compound  symmetry  case  functional  remark  half the trace of the surface stress tensor (tensile positive) [N/m]
(0 0 1)-oriented SnTeZr surface  P4/nmm  outermost layer Te, subsurface Zr  r²SCAN  -  2.6
(3 1 0)-oriented Ag4F2O surface  C2/m  outermost layer Ag, subsurface F, Ag and O  r²SCAN  -  0.5
(11-20)-oriented Ba3CaO6Ru surface  R-3c  outermost layer 2 Ba, subsurface 2 O  r²SCAN  The ionisation energy lies outside the usual range, so it may be wrong  0.8
(1 0 0)-oriented GeLa surface  Cmcm  outermost layer GeLa, subsurface GeLa  r²SCAN  -  0.6